DFT results

According to DFT (PBEsol), Mn3Ga (Pm, monoclinic) (-0.75% (001) biaxial strain) has an average DOS within approximately ±0.2 eV of the Fermi level of 1.039 states/eV per atom, a largest on-site spin moment of 2.244 μB, a strain-induced change in total energy of 1.689 meV atom⁻¹ and an average in-plane stress (tensile positive) of -2.649 GPa. When unstrained Mn3Ga (D0_22, I4/mmm) is measured, the ordered moment is 3.29 μB (for Mn, 2b site, total magnitude, tilted 21 deg from c-axis, neutron diffraction).